Calculated properties

Formula & System & Functional & Remark & d_min(S_ads-Al_surf) [Å] & Largest change in S–C bond distance upon adsorption [Å] & Largest change in C–H bond distance upon adsorption [Å] & Largest change in S–H bond distance upon adsorption [Å] \\
\hline
MeSH adsorbed on amorphous Al2O3 with 7.2 OH per nm² & coverage 0.90 per nm², intact & r2SCAN+rVV10 & one small patch, and a learned potential made the glass; the surface is metastable, as it has a lower form & 2.56 & 0.005 & 0.002 & 0.002 \\